With DFT-r2SCAN, we obtain for Sr2CaPd4Sb3 (space group P-4m2, No. 115) an average DOS within approximately ±0.4 eV of the Fermi level of 0.422 states/eV per atom.
With optB88-vdW, we obtain for the (010) surface of Y6As5Bi (space group C2/m) (6.2 Å film) (remark: doubtful: it includes the strain energy of another functional's geometry) an E_surf of 1.65 J/m2.
With DFT-PBEsol, we obtain for Ca3Ir4Si4 (space group I-42m, No. 121) an average DOS within approximately ±0.4 eV of the Fermi level of 0.393 states/eV per atom.
With DFT-r2SCAN, we obtain for a neutral Bi-site vacancy in Ti6InBi (space group Pm-3, No. 200) (simulation box of 32 atoms) an average DOS within approximately ±0.4 eV of the Fermi level of 1.482 states/eV per atom.
With DFT-r2SCAN, we obtain for a slab cut parallel to the (001) plane of ZrTa8Nb2 (~7 Å thick, indexed on the ordered crystal's axes, outermost Ta replaced by W) an E_vac − E_F of 3.89 eV.
Calculations on O substituting for N in RaHN (space group I4mm) (1 in 8) with SCAN+rVV10 (remark: doubtful: it includes the strain energy of another functional's geometry) yield an energy of substitution of -2.12 eV.
Calculations on LaSc3Zn4 (space group P4/mmm) with MS-B86bl yield an average DOS within approximately ±0.4 eV of the Fermi level of 0.866 states/eV per atom.
Calculations on a MnFeB2(010) slab (space group Amm2, No. 38) (7.2 Å thick) with DFT-PBEsol yield an E_vac − E_F of 4.70 eV.